{"compound": "Si–Si oxidation in SiH2(OH)–SiH2SiH3 (Si cluster model) by CH3COOOH(aq)", "system": "stepwise oxidative pathway, 1 M etchant, 3 added explicit waters", "method": "ωB97M-V/C-PCM//B3LYP-D4", "remark": "this method missed its lab check", "Gibbs free energy barrier at 25 °C (largest rise from the reactants or any preceding minimum) [kJ mol⁻¹]": 92.7, "log10 of the reaction rate per bond in 1/s from the Eyring equation at 25 °C with 1 M etchant": -3.5}